Simulation summary

r²SCAN gives Cl3 K1 Mn1(101) surface in P4/mbm, No. 127 (8.1-Å-thick slab) (remark: not the ground state) an ionization potential of 6.87 eV. r²SCAN gives Mo8 Nb2 Ta1 in C2/m, No. 12 a formation energy of -0.10 eV/atom. r²SCAN predicts that the (10-11) surface of Nb6Ni7 in R-3m (8.2 Å film) has a work function of 4.17 eV. HSE predicts that Ag1 Cu2 Pt1(100) surface in I4/mmm, No. 139 (6.0-Å-thick slab) has a theoretical band gap of 0.00 eV. HSE gives a Se substitutional on Br (SeBr) in Ba2 Br1 P7 in P2_1/m, No. 11 (1 out of 4) (remark: doubtful: a missing or small moment may come from starting with too little spin, or none) a theoretical widest gap near the Fermi level of 1.894 eV and a theoretical gap between filled and empty levels of 0.000 eV. PBEsol+DMFT gives neutral H in an interstitial position (H_i) in Ba2 Cu1 O4 Zn1 in P4/mmm, No. 123 (calculated in a cell of 32 atoms) a largest lasting moment of a d shell in the paramagnet of 0.366 μB and a largest instantaneous moment of a d shell of 0.866 μB. r2SCANh gives neutral antisite Mg on the Co sublattice (MgCo) in Co1 H5 Mg2 in P4/nmm, No. 129 (calculated in a cell of 32 atoms) (remark: doubtful: the moment doesn't fit the electron count, so bands are partly filled on this k-mesh) a theoretical gap between filled and empty levels of 0.000 eV, a net spin moment of the cell of 0.500 μB and a largest spin moment on one atom of 0.166 μB. MS1 predicts that Ga substituting for Ge (next to 6 Ni and 3 Pd) in PdNiGe in P31m (1 in 9) has a density of states within about 0.4 eV of the Fermi level of 0.358 states/eV per atom. LDA+U gives an As substitutional on O (AsO) in delafossite ScCuO2 in R-3m, No. 166 (As doping level: 7.14%) a net spin moment of the cell of 1 μB and a largest spin moment on one atom of 0.246 μB. HSE gives a Fe substitutional on Ga (FeGa) in Ga2 S2 Te1 in I4_1md, No. 109 (1 out of 16) a lattice constant a of 7.162 Å, a lattice constant c of 10.31 Å, a mean distance from the doped site to its 4 nearest neighbours of 2.383 Å and a change in volume per atom of 0.224 %. vdW-DF-cx predicts that Ni1 Sc1 Si3 in Cmmm, No. 65 has a density of states within about 0.2 eV of the Fermi level of 0.266 states/eV per atom. HSE gives neutral interstitial Si (Si_i) in S1 Sc2 Si1 in Cmcm, No. 63 (32-atom supercell, referenced to the pure elements) (remark: doubtful: it includes the strain energy of another functional's geometry) a formation energy of 4.35 eV. r²SCAN gives Ba1 Ga2 Ge2 in I4/mmm, No. 139 a density of states within about 0.2 eV of the Fermi level of 0.326 states/eV per atom. HISS gives the (001) surface of CaSe2O5 in C2/c (13.4 Å film) an ionization potential of 7.87 eV. GGA-PBEsol predicts that a neutral Ti vacancy in HfTi2AlN in Cmcm (30-atom cell, from the pure elements) has a formation energy of 3.64 eV. PET-OMat-S (machine-learned potential) gives Ag1 In2 Sc3 in P-3m1, No. 164 (remark: without LO-TO splitting) a highest zone-center phonon of 207 cm-1.